Crystal	Space group	Case	Functional	Remark	Result
WMo6	C2/m	-	PET-OMat-S (machine-learned potential)	without LO-TO splitting	top zone-centre optical mode 246 1/cm
monoclinic Hf<sub>3</sub>ZrS<sub>6</sub>Se<sub>2</sub>	C2/m	-	SevenNet-l3i5 (machine-learned potential)	doubtful: it includes the strain energy of another functional's geometry	formation energy per atom -1.49 eV/atom
trigonal HfZrFe<sub>4</sub>	P-3m1	-	PBEsol	-	net magnetization 0.93 μB/atom
orthorhombic Cu<sub>4</sub>In<sub>4</sub>Se<sub>7</sub>S	Imm2	-2.4% uniaxial deformation along [010]	r2SCAN	-	lattice parameter a 8.189 Å; lattice constant b 8.006 Å; lattice constant c 11.68 Å; theoretical density 5.632 g/cm3; average nearest-neighbor distance ⟨d<sub>NN</sub>⟩ 2.424 Å; minimum distance from In to its nearest neighbors 2.532 Å
triclinic CuGaCl<sub>4</sub>	P-1	-	HSE06+D3(BJ)	-	calculated lowest direct bandgap 3.578 eV
Ti2GaN	P63/mmc	+1.5% uniaxial strain along [0001]	PBEsol+DMFT	-	calculated band gap 0.00 eV
CrAuPd6	P4/mmm	-	optB88-vdW	not the ground state	mean density of states in a window of roughly ±0.2 eV centred on E<sub>F</sub> 1.396 states/eV per atom; spin polarization around the Fermi energy 37.88 %; maximum atom-resolved spin moment 2.722 μB
rhombohedral Zr<sub>4</sub>Ru	R-3m	-	BEEF-vdW	-	formation energy per atom -0.24 eV/atom
CoPd4Ni2Au	P4mm	-	EAM (force field)	without LO-TO splitting	top zone-centre optical mode 248 1/cm
rhombohedral Nb<sub>6</sub>Fe<sub>7</sub>	R-3m	external pressure of 8 GPa	MEAM (force field)	-	atomic volume 13.9 Å³/atom
FePdNi	Imm2	-	EAM (force field)	without LO-TO splitting	top zone-centre optical mode 238 1/cm
trigonal In<sub>2</sub>Al<sub>4</sub>As<sub>5</sub>Sb	P3m1	+0.5% (0001) biaxial strain	HSE06	-	calculated lowest direct bandgap 1.127 eV; hole eff. mass (directional harmonic avg.) 0.260 m_0; strain energy E<sub>s</sub> 0.555 meV/atom; avg. in-plane stress (+ = tension) 0.713 GPa
monoclinic Sc<sub>6</sub>AsP<sub>2</sub>Sb<sub>3</sub>	C2/m	-0.5% (010) biaxial strain	PBEsol	-	atomic volume 21.2 Å³/atom
orthorhombic BaSrAu<sub>3</sub>Pb<sub>4</sub>As	Pmm2	-	r2SCAN	-	formation energy per atom -0.47 eV/atom
monoclinic lead titanate (PbTiO<sub>3</sub>)	P2<sub>1</sub>/m	-	PBEsol	-	calculated lowest direct bandgap 2.977 eV
UBa2P2O10	C2/m, monoclinic	+2.25% biaxial strain in (100), no Poisson relaxation	PBEsol	-	strain energy E<sub>s</sub> 4.803 meV/atom; avg. in-plane stress (+ = tension) 2.071 GPa
Nb2 Re1 S4 Se2	P3m1, #156	-	HSE06+D3(BJ)	doubtful: it includes the strain energy of another functional's geometry	formation energy per atom -0.86 eV/atom
orthorhombic LaNi<sub>2</sub>In	Amm2	-	MS-PBEl	doubtful: it includes the strain energy of another functional's geometry	energy relative to the Pmma phase 100.1 meV/atom
HfZr3O8	P1	+1.5% biaxial strain in the (001) plane, other dimensions held	r2SCAN	-	hole eff. mass (directional harmonic avg.) 1.841 m_0; strain energy E<sub>s</sub> 7.796 meV/atom; avg. in-plane stress (+ = tension) 7.696 GPa
Ag10AlCd	C2/m	-	r2SCAN	-	mean density of states in a window of roughly ±0.4 eV centred on E<sub>F</sub> 0.267 states/eV per atom
La2PbI2	R-3m	-	r2SCAN+D3(BJ)	-	formation energy per atom -1.55 eV/atom
tetragonal Li<sub>2</sub>BaCrO<sub>4</sub>	I-42m	parallel spins	r2SCAN	-	net magnetization 0.25 μB/atom
weberite-type La<sub>3</sub>NbO<sub>7</sub>	Pnma	-	r2SCAN	-	calculated lowest direct bandgap 3.465 eV
triclinic C<sub>18</sub>H<sub>12</sub>AgS<sub>12</sub>	P-1	-	LDA	-	mean density of states in a window of roughly ±0.4 eV centred on E<sub>F</sub> 0.137 states/eV per atom
Sr3WO6	Fm-3m	at 3 GPa	B3LYP	-	calculated lowest direct bandgap 4.653 eV
monoclinic BaSeP<sub>2</sub>O<sub>8</sub>	C2/m	-	PBEsol	doubtful	hole eff. mass (directional harmonic avg.) 2.522 m_0
tetragonal ZrSnSe<sub>2</sub>S<sub>2</sub>	P-4	external pressure of 6 GPa	r2SCAN	-	lattice parameter a 5.293 Å; lattice constant c 10.70 Å; theoretical density 4.785 g/cm3; average nearest-neighbor distance ⟨d<sub>NN</sub>⟩ 2.440 Å; minimum distance from Se to its nearest neighbors 2.511 Å; maximum first-shell bond length around selenium 2.511 Å
cubic Rb<sub>2</sub>AgLuF<sub>6</sub>	Fm-3m	-	PBEsol	-	electron effective mass m* 0.50 m_0
tetragonal CHN	I4mm	external pressure of 2 GPa	r2SCAN+rVV10	-	electron effective mass m* 1.27 m_0
SiSn	P63mc	-	LDA	-	lowest ω<sub>opt</sub>(Γ) (< 0 if imaginary) 44.20 1/cm
cubic CrTl	Fd-3m	-	SevenNet-0 (machine-learned potential)	-	formation energy per atom 0.80 eV/atom
rhombohedral Ti<sub>3</sub>MoSi<sub>4</sub>C<sub>8</sub>	R3m	-	LDA	-	mean density of states in a window of roughly ±0.4 eV centred on E<sub>F</sub> 0.241 states/eV per atom